Relaxed structures from a DFT study of interstitial O near the interface of HfSiO4 on Si(001)

They can include metastable forms and reference structures, such as a clean host or a free molecule. Learned potentials proposed many of the starting structures, and made any amorphous part.

A periodic cell (H4Hf19O89Si123), relaxed in r2SCAN:
235
Lattice="10.8885 0 0 0 10.8885 0 -1.2979 0.0441 32.6726" pbc="T T T"
O 1.229 3.907 0.033
O 3.613 6.823 0.076
O 9.196 1.408 0.171
Si 0.397 5.291 0.296
Si 4.826 5.76 0.435
Si 5.581 10.185 0.452
Si 8.002 2.427 0.648
O 9.741 4.911 0.614
Si 7.405 8.612 0.637
Si 10.322 0.339 0.691
Si 2.556 7.929 0.704
Si 2.28 2.865 0.758
Si 6.398 1.171 1.755
Si 6.424 6.849 1.825
Si 3.835 4.139 1.908
Si 9.092 4.062 1.895
Si 3.812 9.507 1.875
Si 9.169 9.545 1.874
Si 1.011 1.409 2.048
Si 1.107 6.704 2.023
Si 5.153 2.654 3.159
Si 7.78 5.472 3.203
Si 10.533 8.128 3.199
Si 2.428 10.87 3.236
Si 7.828 0.006 3.267
Si 10.559 2.83 3.319
Si 5.096 8.137 3.299
Si 2.491 5.422 3.377
Si 3.768 1.365 4.588
Si 9.188 1.404 4.61
Si 6.483 4.046 4.565
Si 9.165 6.805 4.586
Si 1.04 9.493 4.564
Si 6.479 9.521 4.628
Si 1.065 4.1 4.692
Si 3.79 6.812 4.712
Si 10.578 10.895 5.92
Si 5.12 0.01 5.967
Si 2.416 2.7 5.994
Si 7.848 2.745 5.978
Si 5.159 5.41 5.983
Si 10.553 5.476 5.974
Si 2.39 8.184 5.994
Si 7.841 8.162 5.981
Si 1.043 1.338 7.337
Si 6.488 1.373 7.321
Si 3.778 4.076 7.335
Si 9.215 4.099 7.345
Si 1.025 6.825 7.336
Si 3.762 9.546 7.348
Si 9.223 9.541 7.301
Si 6.503 6.785 7.357
Si -0.311 2.723 8.693
Si 5.146 2.734 8.687
Si 7.868 5.446 8.729
Si 2.407 5.455 8.663
Si -0.318 8.193 8.683
Si 5.127 8.166 8.699
Si 2.407 10.894 8.721
Si 7.856 10.891 8.659
Si 3.798 1.386 10.045
Si 9.191 1.359 10.038
Si 1.075 4.097 10.037
Si 6.516 9.534 10.046
Si 6.488 4.081 10.077
Si 3.748 6.804 10.054
Si 9.229 6.839 10.059
Si 1.041 9.517 10.068
Si 5.162 0.025 11.395
Si 7.829 2.692 11.43
Si 2.472 2.771 11.396
Si -0.278 5.477 11.384
Si 5.121 5.462 11.416
Si 2.4 8.158 11.44
Si 7.865 8.18 11.433
Si -0.338 10.886 11.386
Si 1.083 1.37 12.641
Si 9.225 4.106 12.675
Si 3.81 9.547 12.729
Si 3.811 4.114 12.836
Si 1.05 6.796 12.833
Si 6.475 6.821 12.776
Si 9.213 9.55 12.809
Si 6.468 1.346 12.855
Si -0.247 2.75 13.938
Si 2.423 0.035 14.013
Si 7.836 5.394 14.055
Si 5.153 8.239 14.15
Si 5.138 2.742 14.249
Si 2.453 5.471 14.213
Si -0.337 8.168 14.174
Si 7.834 10.859 14.218
Si 9.301 1.445 15.305
Si 1.04 4.032 15.425
Si 9.074 6.817 15.441
Si 1.136 9.56 15.412
Si 3.654 1.375 15.509
Si 6.587 4.071 15.589
Si 3.843 6.867 15.56
Si 6.509 9.49 15.691
Si -0.142 0.193 16.617
Si -0.508 5.302 16.594
Si 5.612 5.875 16.726
Si 8.347 2.969 16.804
Si 2.728 8.527 16.828
Si 4.889 10.79 16.826
Si 2.003 2.442 16.89
Si 7.312 7.543 16.896
O 9.35 4.204 17.26
O 0.89 1.273 17.376
O 3.84 9.642 17.53
H 9.97 10.337 17.637
O 0.318 6.182 17.68
O 5.357 0.819 18.108
O 8.197 2.044 18.11
H 5.239 5.521 18.117
O 2.067 8.211 18.292
O 2.374 2.983 18.369
O 7.627 7.542 18.508
Hf 0.582 7.168 19.32
O 3.155 0.65 19.623
Si 4.788 1.005 19.607
O -0.306 0.46 19.843
O 9.917 8.572 19.776
Hf 3.196 9.423 19.894
Hf 8.845 1.731 19.961
Hf 1.522 2.106 19.986
O 9.813 5.891 20.014
O 4.158 7.74 20.083
O 5.098 2.456 20.221
O -0.111 3.27 20.151
O 4.338 5.056 20.244
O 7.519 0.393 20.305
O 1.948 6.256 20.331
Hf 8.247 7.299 20.369
O 1.274 9.222 20.352
O 8.326 3.645 20.458
Si -0.225 9.851 20.514
O 5.209 10.545 20.474
Si 9.717 4.395 20.729
Si 3.521 6.378 20.734
Si 4.252 3.629 21.001
O 2.712 3.179 21.092
O 7.611 8.997 21.278
Si 6.63 10.371 21.445
O 7.055 6.236 21.659
O 1.401 0.957 21.89
O 9.345 1.673 22.107
O 3.18 9.766 22.053
O -0.619 9.916 22.076
O 9.97 4.739 22.303
O 3.635 6.581 22.314
O 9.309 7.37 22.353
O 4.923 3.893 22.488
O 5.749 9.254 22.608
Si 2.684 0.303 22.714
O 6.925 0.578 22.657
O 3.861 1.354 22.906
Si 8.033 1.677 23.123
Si 9.678 6.045 23.229
Hf 7.362 8.015 23.202
Hf -0.165 0.408 23.317
Hf 6.567 5.053 23.327
Hf 4.146 8.201 23.326
O 7.338 3.113 23.374
O 5.752 6.975 23.905
O 2.098 8.009 24.026
O 8.265 5.909 24.059
O 1.873 10.916 24.105
Hf 4.615 2.68 24.179
O 0.066 6.194 24.187
O 8.923 1.008 24.351
O 7.858 9.156 24.662
Si 1.369 6.827 24.885
O 5.7 1.305 25.021
O -0.211 10.032 24.954
O 5.647 4.391 25.162
O 2.482 5.682 25.203
O 4.001 9.238 25.156
O 3.052 3.122 25.298
Hf 1.767 9.446 25.726
Hf 8.886 10.335 25.796
Si 2.574 4.394 26.184
O 0.993 7.686 26.208
Si 5.941 1.108 26.584
Si 4.559 9.288 26.68
O 7.478 0.69 26.913
O -1.023 1.201 26.936
O 1.106 4.271 26.887
O 5.687 8.186 27.049
O 5.084 10.748 27.097
Hf 5.754 4.437 27.201
O 1.229 10.644 27.22
O 5.681 2.506 27.314
O 3.629 4.599 27.43
O 9.01 9.183 27.395
O 3.187 9.113 27.509
O 7.671 4.754 27.695
Si 0.238 0.803 27.811
O 1.171 2.039 28.384
O 5.222 6.163 28.624
Si 5.833 7.671 28.607
Hf 8.439 1.139 28.668
Hf 0.647 4.13 28.737
O 9.617 3.255 28.853
Si 8.703 4.654 28.94
Si 8.496 8.926 28.896
O -0.859 5.664 28.963
O 7.413 7.708 28.994
O 3.567 0.874 29.08
O -0.566 0.346 29.18
O 7.859 10.306 29.444
O 5.321 3.835 29.55
O 1.713 5.764 29.523
Si 2.332 1.726 29.583
O 4.935 8.589 29.569
Hf 3.38 9.801 29.641
Hf 3.734 5.05 29.688
O 7.249 2.115 29.82
O -1.06 8.565 29.811
O 2.437 3.338 29.893
O 1.627 8.822 29.856
Hf 0.309 7.108 30.242
O 7.786 4.612 30.289
Si 6.625 3.453 30.444
O 1.585 0.714 30.616
Hf 0.202 10.15 30.752
O 3.985 5.388 31.588
O -0.68 6.12 31.582
O 3.815 10.22 31.567
H 6.517 8.239 31.941
O 6.168 3.241 31.975
O 0.483 8.481 32.019
O -1.065 10.817 32.038
H 1.716 2.169 32.383

A periodic cell (H4Hf19O89Si123, charge +1, net moment 1 μB), relaxed in r2SCAN:
235
Lattice="10.8885 0 0 0 10.8885 0 -1.2979 0.0441 32.6726" pbc="T T T"
O 1.223 3.903 0.036
O 3.616 6.823 0.083
O 9.194 1.409 0.172
Si 0.395 5.291 0.288
Si 4.828 5.759 0.428
Si 5.581 10.183 0.445
Si 7.999 2.429 0.64
O 9.738 4.915 0.614
Si 7.406 8.611 0.627
Si 10.321 0.339 0.685
Si 2.28 2.863 0.75
Si 2.554 7.93 0.698
Si 6.397 1.171 1.747
Si 6.426 6.85 1.817
Si 3.835 4.138 1.9
Si 9.091 4.063 1.888
Si 3.812 9.506 1.87
Si 9.167 9.545 1.866
Si 1.01 1.409 2.042
Si 1.106 6.702 2.017
Si 5.152 2.653 3.151
Si 7.778 5.474 3.198
Si 10.531 8.127 3.19
Si 2.428 10.868 3.231
Si 7.826 0.005 3.259
Si 10.558 2.83 3.314
Si 5.097 8.136 3.292
Si 2.491 5.42 3.369
Si 3.767 1.365 4.579
Si 9.185 1.404 4.6
Si 6.481 4.045 4.553
Si 9.165 6.805 4.577
Si 1.038 9.492 4.553
Si 6.479 9.52 4.617
Si 1.065 4.1 4.684
Si 3.789 6.811 4.701
Si 10.576 10.893 5.914
Si 5.119 0.009 5.961
Si 2.416 2.699 5.989
Si 7.844 2.744 5.972
Si 5.158 5.409 5.977
Si 10.551 5.475 5.969
Si 2.387 8.183 5.987
Si 7.84 8.161 5.976
Si 1.04 1.337 7.325
Si 6.485 1.371 7.311
Si 3.777 4.075 7.325
Si 9.212 4.098 7.334
Si 1.024 6.824 7.326
Si 6.501 6.784 7.345
Si 3.759 9.544 7.336
Si 9.22 9.54 7.291
Si -0.313 2.721 8.689
Si 5.143 2.732 8.685
Si 7.864 5.444 8.726
Si 2.406 5.455 8.66
Si -0.321 8.192 8.68
Si 5.124 8.164 8.695
Si 2.403 10.892 8.717
Si 7.853 10.889 8.656
Si 3.794 1.382 10.036
Si 9.188 1.357 10.029
Si 1.072 4.096 10.026
Si 3.746 6.805 10.045
Si 9.225 6.837 10.049
Si 6.511 9.532 10.036
Si 6.485 4.079 10.069
Si 1.041 9.515 10.059
Si 5.156 0.022 11.397
Si 7.827 2.689 11.429
Si 2.467 2.77 11.398
Si -0.279 5.475 11.382
Si 5.118 5.46 11.418
Si 2.399 8.157 11.441
Si 7.86 8.177 11.432
Si -0.342 10.883 11.387
Si 1.08 1.365 12.635
Si 9.221 4.106 12.667
Si 3.808 9.543 12.728
Si 6.464 1.345 12.847
Si 3.809 4.112 12.831
Si 1.049 6.792 12.824
Si 6.469 6.822 12.771
Si 9.208 9.544 12.801
Si -0.253 2.749 13.947
Si 2.418 0.034 14.023
Si 7.835 5.392 14.062
Si 2.453 5.471 14.217
Si -0.339 8.163 14.172
Si 5.148 8.234 14.16
Si 7.826 10.854 14.215
Si 5.136 2.74 14.251
Si 9.292 1.435 15.296
Si 1.044 4.03 15.419
Si 9.072 6.818 15.436
Si 1.128 9.55 15.406
Si 3.654 1.379 15.506
Si 6.585 4.069 15.588
Si 3.838 6.864 15.566
Si 6.51 9.486 15.687
Si -0.158 0.179 16.612
Si -0.503 5.304 16.604
Si 5.606 5.866 16.735
Si 8.349 2.958 16.814
Si 2.721 8.53 16.841
Si 4.888 10.79 16.833
Si 1.994 2.434 16.901
Si 7.311 7.536 16.909
O 9.355 4.197 17.246
O 0.881 1.261 17.34
O 3.838 9.644 17.509
H 9.958 10.33 17.639
O 0.319 6.19 17.676
O 5.357 0.815 18.111
O 8.205 2.034 18.111
H 5.231 5.505 18.123
O 2.053 8.223 18.294
O 2.358 2.97 18.375
O 7.629 7.541 18.51
Hf 0.582 7.171 19.334
O 3.156 0.649 19.624
Si 4.789 1.005 19.614
O -0.299 0.455 19.846
O 9.917 8.574 19.779
Hf 3.197 9.43 19.942
Hf 8.85 1.723 19.977
Hf 1.528 2.112 20.028
O 9.817 5.89 20.013
O 4.16 7.742 20.062
O 5.1 2.458 20.219
O -0.103 3.272 20.161
O 4.35 5.059 20.241
O 7.516 0.392 20.309
O 1.958 6.255 20.323
O 8.331 3.642 20.45
Hf 8.248 7.298 20.385
O 1.272 9.207 20.373
Si -0.226 9.848 20.526
O 5.208 10.546 20.483
Si 9.719 4.395 20.734
Si 3.532 6.382 20.727
Si 4.268 3.636 21.008
O 2.724 3.192 21.106
O 7.612 8.998 21.284
Si 6.63 10.37 21.456
O 7.059 6.235 21.662
O 1.408 0.958 21.899
O 9.347 1.672 22.108
O 3.182 9.769 22.067
O -0.621 9.92 22.086
O 9.965 4.74 22.306
O 3.645 6.594 22.304
O 9.315 7.37 22.35
O 4.936 3.896 22.492
O 5.749 9.253 22.615
Si 2.69 0.308 22.733
O 6.929 0.581 22.662
O 3.868 1.358 22.907
Si 8.038 1.677 23.13
Si 9.685 6.049 23.233
Hf 7.368 8.016 23.213
Hf -0.162 0.405 23.334
Hf 6.577 5.049 23.342
Hf 4.157 8.195 23.346
O 7.354 3.118 23.379
O 5.757 6.975 23.915
O 2.108 8.01 24.033
O 1.875 0.033 24.119
O 8.271 5.922 24.064
Hf 4.615 2.685 24.188
O 0.074 6.198 24.185
O 8.93 1.009 24.355
O 7.858 9.165 24.664
Si 1.376 6.827 24.89
O 5.701 1.308 25.024
O -0.208 10.029 24.962
O 5.649 4.392 25.163
O 2.49 5.681 25.203
O 4.005 9.246 25.163
O 3.051 3.12 25.303
Hf 1.772 9.444 25.739
Hf 8.887 10.336 25.807
Si 2.574 4.394 26.186
O 0.998 7.683 26.214
Si 5.943 1.112 26.587
Si 4.565 9.294 26.686
O 7.479 0.691 26.915
O -1.022 1.199 26.937
O 1.105 4.275 26.885
O 5.693 8.193 27.055
O 5.084 10.755 27.104
Hf 5.756 4.441 27.207
O 1.226 10.636 27.234
O 5.687 2.511 27.317
O 3.629 4.6 27.433
O 9.007 9.179 27.399
O 3.192 9.114 27.512
O 7.671 4.763 27.697
Si 0.238 0.806 27.815
O 1.173 2.042 28.382
O 5.22 6.168 28.625
Si 5.833 7.675 28.613
Hf 8.437 1.143 28.671
Hf 0.647 4.131 28.735
O 9.616 3.261 28.852
Si 8.703 4.661 28.94
Si 8.493 8.928 28.902
O -0.858 5.671 28.963
O 7.412 7.71 29.005
O 3.568 0.877 29.081
O -0.569 0.355 29.184
O 7.857 10.31 29.445
O 5.323 3.841 29.547
O 1.713 5.767 29.52
Si 2.333 1.729 29.582
O 4.934 8.593 29.575
Hf 3.378 9.803 29.634
Hf 3.732 5.053 29.682
O 7.251 2.119 29.827
O -1.062 8.57 29.813
O 2.436 3.341 29.894
O 1.625 8.823 29.854
Hf 0.306 7.109 30.232
O 7.788 4.617 30.291
Si 6.626 3.459 30.442
O 1.586 0.716 30.615
Hf 0.204 10.152 30.747
O 3.988 5.387 31.587
O -0.677 6.121 31.58
O 3.81 10.222 31.567
H 6.521 8.236 31.933
O 6.166 3.249 31.975
O 0.483 8.483 32.019
O -1.063 10.816 32.038
H 1.716 2.168 32.377

A periodic cell (H4Hf19O89Si123), relaxed in HSE06:
235
Lattice="10.8885 0 0 0 10.8885 0 -1.2979 0.0441 32.6726" pbc="T T T"
O 1.215 3.907 0.075
O 3.609 6.821 0.106
O 9.191 1.398 0.197
Si 0.389 5.292 0.322
Si 4.816 5.755 0.451
Si 5.572 10.181 0.476
O 9.735 4.917 0.642
Si 10.313 0.329 0.715
Si 7.999 2.42 0.658
Si 2.549 7.926 0.72
Si 7.392 8.613 0.668
Si 2.269 2.863 0.784
Si 6.393 1.168 1.769
Si 6.412 6.845 1.843
Si 3.827 4.137 1.926
Si 9.083 4.058 1.909
Si 3.804 9.502 1.894
Si 9.157 9.544 1.901
Si 1.102 6.706 2.042
Si 1.001 1.404 2.068
Si 5.147 2.65 3.17
Si 7.77 5.469 3.215
Si 10.524 8.125 3.216
Si 7.817 0.006 3.284
Si 10.548 2.826 3.334
Si 5.086 8.131 3.313
Si 2.421 10.866 3.252
Si 2.485 5.421 3.392
Si 3.761 1.362 4.598
Si 9.177 1.402 4.623
Si 6.474 4.042 4.574
Si 9.156 6.8 4.597
Si 1.032 9.49 4.575
Si 6.469 9.516 4.638
Si 1.057 4.098 4.701
Si 3.781 6.81 4.726
Si 10.569 10.892 5.925
Si 2.408 2.697 5.999
Si 7.838 2.743 5.987
Si 5.152 5.406 5.989
Si 10.545 5.472 5.98
Si 2.381 8.182 6.003
Si 7.832 8.158 5.987
Si 5.111 10.895 5.974
Si 1.034 1.335 7.338
Si 6.479 1.369 7.324
Si 3.77 4.072 7.336
Si 9.207 4.096 7.348
Si 1.016 6.821 7.339
Si 9.215 9.537 7.302
Si 6.495 6.781 7.359
Si 3.753 9.543 7.352
Si -0.318 2.719 8.691
Si 5.137 2.731 8.685
Si 7.86 5.442 8.729
Si 2.399 5.452 8.66
Si -0.326 8.19 8.681
Si 5.119 8.162 8.696
Si 2.397 10.892 8.721
Si 7.848 10.887 8.656
Si 3.789 1.383 10.04
Si 9.183 1.356 10.032
Si 1.068 4.092 10.03
Si 3.74 6.801 10.048
Si 6.509 9.53 10.039
Si 6.48 4.077 10.073
Si 9.221 6.836 10.053
Si 1.033 9.514 10.064
Si 5.155 0.022 11.382
Si 7.821 2.687 11.421
Si 2.465 2.769 11.388
Si -0.284 5.472 11.371
Si 5.113 5.459 11.406
Si 2.393 8.154 11.431
Si 7.858 8.176 11.423
Si -0.346 10.883 11.378
Si 1.075 1.367 12.629
Si 9.218 4.103 12.659
Si 3.805 9.544 12.714
Si 6.459 1.341 12.841
Si 3.805 4.111 12.824
Si 1.043 6.789 12.817
Si 6.468 6.817 12.762
Si 9.204 9.546 12.796
Si -0.256 2.749 13.921
Si 2.421 0.033 13.994
Si 7.83 5.391 14.036
Si 5.148 8.237 14.131
Si 5.133 2.739 14.232
Si 2.448 5.468 14.196
Si -0.344 8.161 14.15
Si 7.821 10.852 14.201
Si 9.287 1.44 15.279
Si 1.034 4.03 15.404
Si 9.066 6.814 15.418
Si 1.131 9.551 15.379
Si 3.65 1.374 15.49
Si 3.841 6.868 15.535
Si 6.585 4.067 15.568
Si 6.499 9.481 15.675
Si -0.151 0.182 16.572
Si -0.514 5.301 16.568
Si 5.61 5.874 16.697
Si 8.343 2.963 16.785
Si 2.724 8.528 16.805
Si 4.881 10.787 16.81
Si 1.99 2.431 16.861
Si 7.31 7.537 16.879
O 9.345 4.2 17.221
O 0.884 1.257 17.314
O 3.828 9.645 17.507
H 9.972 10.332 17.604
O 0.299 6.178 17.661
O 5.347 0.809 18.097
O 8.203 2.055 18.1
H 5.223 5.514 18.082
O 2.344 2.961 18.346
O 2.065 8.208 18.265
O 7.634 7.535 18.487
Hf 0.588 7.164 19.294
O 3.16 0.653 19.62
Si 4.791 1.006 19.597
O -0.312 0.456 19.827
O 9.925 8.566 19.763
Hf 3.199 9.426 19.881
Hf 8.843 1.732 19.952
Hf 1.532 2.115 19.991
O 9.819 5.89 20.009
O 4.155 7.743 20.054
O 5.096 2.459 20.205
O -0.108 3.268 20.154
O 4.35 5.064 20.24
O 7.513 0.401 20.302
O 1.958 6.259 20.303
O 1.278 9.224 20.324
Hf 8.252 7.3 20.353
O 8.337 3.647 20.452
Si -0.22 9.849 20.495
O 5.21 10.55 20.467
Si 9.725 4.397 20.725
Si 3.525 6.387 20.714
Si 4.264 3.635 20.992
O 2.725 3.19 21.081
O 7.606 8.996 21.262
Si 6.631 10.371 21.436
O 7.069 6.241 21.656
O 1.402 0.961 21.882
O 3.18 9.771 22.045
O 9.341 1.664 22.101
O -0.606 9.914 22.056
O 9.974 4.745 22.295
O 3.633 6.609 22.29
O 9.308 7.372 22.34
O 4.931 3.891 22.479
O 5.752 9.254 22.6
Si 2.679 0.304 22.707
O 6.931 0.57 22.653
O 3.845 1.359 22.916
Si 8.034 1.671 23.118
Si 9.68 6.051 23.216
Hf 7.365 8.015 23.187
Hf -0.17 0.402 23.305
Hf 6.579 5.05 23.32
Hf 4.149 8.206 23.327
O 7.345 3.107 23.366
O 5.755 6.973 23.885
O 8.271 5.912 24.048
O 2.108 8.002 24.033
O 1.86 10.908 24.089
Hf 4.606 2.688 24.178
O 0.068 6.201 24.171
O 8.925 1.003 24.344
O 7.873 9.141 24.655
Si 1.363 6.828 24.885
O -0.218 10.039 24.947
O 5.689 1.318 25.024
O 5.653 4.391 25.155
O 2.465 5.681 25.216
O 3.988 9.236 25.167
O 3.05 3.134 25.3
Hf 1.754 9.449 25.719
Hf 8.878 10.329 25.793
Si 2.569 4.394 26.193
O 0.976 7.692 26.196
Si 5.934 1.112 26.581
Si 4.538 9.299 26.693
O 7.465 0.678 26.911
O 1.111 4.258 26.904
O -1.04 1.194 26.952
O 5.66 8.195 27.064
O 5.067 10.761 27.092
Hf 5.752 4.439 27.2
O 1.213 10.656 27.203
O 5.689 2.511 27.312
O 3.632 4.601 27.431
O 9 9.187 27.403
O 3.17 9.131 27.52
O 7.665 4.755 27.706
Si 0.225 0.797 27.82
O 1.152 2.029 28.402
O 5.211 6.162 28.63
Si 5.813 7.673 28.615
Hf 8.428 1.129 28.669
Hf 0.635 4.122 28.748
O 9.605 3.249 28.855
Si 8.693 4.643 28.949
Si 8.487 8.924 28.901
O -0.868 5.648 28.984
O 7.393 7.717 28.995
O 3.543 0.864 29.106
O -0.576 0.335 29.185
O 1.7 5.754 29.537
O 7.856 10.301 29.451
Si 2.309 1.716 29.601
O 5.317 3.837 29.562
O 4.913 8.579 29.582
Hf 3.726 5.041 29.702
Hf 3.366 9.796 29.669
O 7.241 2.111 29.817
O -1.074 8.553 29.818
O 2.422 3.33 29.895
O 1.61 8.822 29.873
O 7.78 4.599 30.297
Hf 0.296 7.099 30.26
Si 6.62 3.442 30.45
O 1.564 0.709 30.633
Hf 0.18 10.141 30.767
O 3.963 5.381 31.603
O -0.678 6.112 31.606
O 3.807 10.216 31.593
O 6.169 3.223 31.98
H 6.507 8.243 31.974
O 0.479 8.473 32.031
O -1.076 10.797 32.067
H 1.692 2.174 32.397

A periodic cell (H4Hf19O89Si123, charge +1, net moment 1 μB), relaxed in HSE06:
235
Lattice="10.8885 0 0 0 10.8885 0 -1.2979 0.0441 32.6726" pbc="T T T"
O 1.199 3.903 0.081
O 3.61 6.822 0.112
O 9.188 1.399 0.199
Si 0.384 5.296 0.316
Si 4.817 5.754 0.444
Si 5.572 10.181 0.47
O 9.729 4.931 0.646
Si 10.313 0.33 0.709
Si 7.997 2.422 0.65
Si 2.548 7.929 0.714
Si 7.392 8.613 0.66
Si 2.261 2.862 0.776
Si 6.393 1.168 1.762
Si 6.412 6.846 1.835
Si 3.824 4.136 1.916
Si 9.079 4.061 1.902
Si 3.804 9.502 1.889
Si 9.156 9.544 1.893
Si 1.101 6.708 2.036
Si 0.999 1.403 2.065
Si 5.144 2.649 3.161
Si 7.765 5.469 3.211
Si 10.522 8.126 3.208
Si 2.419 10.863 3.246
Si 7.815 0.005 3.277
Si 10.545 2.828 3.328
Si 5.086 8.131 3.306
Si 2.482 5.419 3.383
Si 3.76 1.361 4.588
Si 9.175 1.402 4.613
Si 6.47 4.04 4.564
Si 9.155 6.799 4.587
Si 1.029 9.489 4.566
Si 6.468 9.515 4.628
Si 1.055 4.098 4.692
Si 3.78 6.808 4.714
Si 10.567 10.891 5.92
Si 2.407 2.695 5.992
Si 7.834 2.742 5.98
Si 5.149 5.405 5.983
Si 10.542 5.472 5.975
Si 2.378 8.18 5.995
Si 7.831 8.157 5.98
Si 5.109 10.893 5.967
Si 1.032 1.333 7.327
Si 6.476 1.367 7.314
Si 3.768 4.071 7.326
Si 9.204 4.095 7.337
Si 1.015 6.821 7.329
Si 6.493 6.78 7.347
Si 3.751 9.541 7.339
Si 9.212 9.536 7.292
Si -0.32 2.717 8.686
Si 5.134 2.728 8.683
Si 7.856 5.44 8.725
Si 2.398 5.451 8.657
Si -0.329 8.189 8.678
Si 5.116 8.161 8.692
Si 2.394 10.889 8.716
Si 7.845 10.885 8.653
Si 3.785 1.378 10.03
Si 9.181 1.353 10.022
Si 1.066 4.09 10.018
Si 3.739 6.801 10.039
Si 9.218 6.834 10.043
Si 6.504 9.527 10.029
Si 6.478 4.074 10.063
Si 1.034 9.511 10.054
Si 5.149 0.019 11.384
Si 7.82 2.683 11.42
Si 2.46 2.767 11.39
Si -0.285 5.47 11.369
Si 5.112 5.457 11.407
Si 2.393 8.153 11.432
Si 7.854 8.173 11.423
Si -0.35 10.879 11.378
Si 1.074 1.361 12.622
Si 9.215 4.103 12.65
Si 3.804 9.54 12.712
Si 6.455 1.339 12.832
Si 3.804 4.108 12.818
Si 1.043 6.785 12.808
Si 6.463 6.818 12.757
Si 9.2 9.54 12.788
Si -0.261 2.747 13.932
Si 2.417 0.032 14.006
Si 7.83 5.387 14.043
Si -0.345 8.155 14.149
Si 5.144 8.232 14.142
Si 5.133 2.738 14.234
Si 2.449 5.469 14.199
Si 7.814 10.846 14.198
Si 9.278 1.428 15.27
Si 1.04 4.028 15.397
Si 9.065 6.815 15.412
Si 1.126 9.539 15.374
Si 3.652 1.378 15.486
Si 3.837 6.864 15.543
Si 6.584 4.064 15.566
Si 6.501 9.478 15.672
Si -0.165 0.167 16.568
Si -0.509 5.302 16.579
Si 5.606 5.864 16.707
Si 8.346 2.952 16.795
Si 2.718 8.53 16.818
Si 4.88 10.787 16.818
Si 1.982 2.424 16.873
Si 7.311 7.53 16.893
O 9.351 4.192 17.205
O 0.878 1.245 17.275
O 3.826 9.646 17.485
H 9.963 10.323 17.607
O 0.299 6.184 17.659
O 5.348 0.803 18.101
O 8.211 2.044 18.101
H 5.22 5.496 18.089
O 2.051 8.216 18.266
O 2.328 2.947 18.353
O 7.638 7.534 18.489
Hf 0.589 7.166 19.309
O 3.162 0.653 19.623
Si 4.793 1.005 19.606
O -0.306 0.452 19.831
O 9.926 8.568 19.767
Hf 3.202 9.434 19.936
Hf 8.848 1.724 19.969
Hf 1.538 2.121 20.033
O 9.824 5.889 20.009
O 4.158 7.746 20.035
O 5.1 2.462 20.203
O -0.1 3.269 20.165
O 4.362 5.066 20.238
O 7.51 0.4 20.307
O 1.969 6.258 20.298
O 1.276 9.211 20.344
O 8.343 3.644 20.444
Hf 8.254 7.298 20.371
Si -0.22 9.846 20.507
O 5.209 10.551 20.478
Si 9.726 4.397 20.73
Si 3.537 6.39 20.709
Si 4.28 3.642 20.999
O 2.738 3.203 21.094
O 7.609 8.996 21.27
Si 6.633 10.37 21.449
O 7.075 6.24 21.66
O 1.41 0.962 21.892
O 9.343 1.663 22.102
O 3.182 9.775 22.06
O -0.606 9.918 22.065
O 9.97 4.745 22.3
O 3.646 6.621 22.281
O 9.315 7.372 22.338
O 4.946 3.894 22.484
O 5.753 9.253 22.608
Si 2.686 0.31 22.727
O 6.934 0.573 22.66
O 3.853 1.364 22.917
Si 8.04 1.672 23.126
Si 9.688 6.054 23.221
Hf 7.372 8.015 23.199
Hf -0.166 0.399 23.323
Hf 6.589 5.046 23.336
Hf 4.162 8.199 23.349
O 7.36 3.112 23.372
O 5.762 6.972 23.897
O 2.119 8.003 24.04
O 8.278 5.925 24.054
O 1.864 10.915 24.104
Hf 4.607 2.694 24.188
O 0.078 6.204 24.168
O 8.934 1.004 24.348
O 7.874 9.149 24.658
Si 1.371 6.828 24.889
O 5.69 1.321 25.027
O -0.214 10.035 24.954
O 5.656 4.391 25.156
O 2.474 5.68 25.216
O 3.993 9.243 25.175
O 3.049 3.132 25.307
Hf 1.76 9.446 25.733
Hf 8.882 10.33 25.805
Si 2.569 4.395 26.196
O 0.983 7.688 26.202
Si 5.937 1.116 26.585
Si 4.545 9.304 26.7
O 7.468 0.681 26.911
O 1.109 4.263 26.901
O -1.038 1.192 26.951
O 5.666 8.199 27.07
O 5.071 10.766 27.099
Hf 5.754 4.444 27.208
O 1.208 10.645 27.218
O 5.695 2.516 27.314
O 3.63 4.601 27.436
O 8.998 9.183 27.407
O 3.175 9.133 27.524
O 7.665 4.763 27.709
Si 0.225 0.799 27.823
O 1.155 2.032 28.398
O 5.208 6.166 28.631
Si 5.813 7.675 28.622
Hf 8.427 1.135 28.671
Hf 0.635 4.123 28.745
O 9.605 3.254 28.854
Si 8.694 4.649 28.949
Si 8.483 8.927 28.906
O -0.867 5.654 28.984
O 7.392 7.719 29.006
O 3.547 0.866 29.105
O -0.579 0.345 29.19
O 1.699 5.755 29.536
O 7.855 10.306 29.452
Si 2.312 1.719 29.596
O 5.319 3.842 29.558
O 4.911 8.582 29.587
Hf 3.723 5.043 29.696
Hf 3.364 9.799 29.664
O 7.241 2.114 29.824
O -1.075 8.559 29.821
O 2.422 3.331 29.895
O 1.607 8.823 29.872
O 7.781 4.603 30.298
Hf 0.293 7.1 30.25
Si 6.62 3.447 30.447
O 1.567 0.709 30.629
Hf 0.181 10.144 30.762
O 3.965 5.38 31.602
O -0.676 6.114 31.605
O 3.804 10.218 31.593
O 6.166 3.229 31.979
H 6.509 8.241 31.967
O 0.479 8.476 32.031
O -1.071 10.8 32.069
H 1.681 2.175 32.387
